| crystal | symmetry | method | result |
|---|---|---|---|
| CoPd2Al3 | P4/mmm | PET-OMat-S (machine-learned potential) | stiffness matrix element C44 89.13 GPa; Poisson's ratio (Voigt–Reuss–Hill average) 0.337; polycrystalline longitudinal elastic wave velocity v_l 5.630 km s⁻¹; transverse wave speed c_T in a polycrystalline solid 2.789 km s⁻¹; θ_D^el 390.4 K |
| ordered In0.8Ga0.2P | I-4m2 | SevenNet-0 (machine-learned potential) | stiffness matrix element C44 31.73 GPa; Poisson's ratio (Voigt–Reuss–Hill average) 0.288; hardness (Vickers, empirical estimate) 4.363 GPa; polycrystalline longitudinal elastic wave velocity v_l 4.640 km s⁻¹; transverse wave speed c_T in a polycrystalline solid 2.533 km s⁻¹; θ_D^el 286.8 K |
| Ti4CuGaN2 | P-6m2 | PET-OMat-S (machine-learned potential) | stiffness matrix element C44 72.04 GPa; Poisson's ratio (Voigt–Reuss–Hill average) 0.265; polycrystalline longitudinal elastic wave velocity v_l 6.705 km s⁻¹; transverse wave speed c_T in a polycrystalline solid 3.792 km s⁻¹; θ_D^el 535.6 K |
| ordered K2.5Li0.5Sb | R-3m | DFT-PBEsol | stiffness matrix element C44 2.15 GPa; Poisson's ratio (Voigt–Reuss–Hill average) 0.326 |